Calculations on bare Ir(100) following chlorine adsorption, 3.4 × 10¹⁴ cm⁻² Cl added (1.18 nm² cell) with r2SCAN+rVV10 (remark: from a provisional projection) yield a mean ICOHP of the intact Ir–Ir back bonds before modification, for surface Ir bonded to 1 Cl of the added atoms of -1.62 eV and a bond-averaged ICOHP for intact back bonds from surface Ir with 1 added Cl to neighboring Ir, after modification of -1.49 eV.